First-principles data

We ran rev-vdW-DF2 on the CH3C(O)NC adsorbate on Ru(0001) and found that its shortest bond from adsorbate C to surface Ru is 2.02 Å, its shortest bond from adsorbate O to surface Ru is 2.08 Å, its longest C-N bond length within the adsorbate is 1.34 Å, its C-C bond length within the adsorbate is 1.49 Å, its longest C-H bond length within the adsorbate is 1.10 Å and its C-O bond length within the adsorbate is 1.31 Å.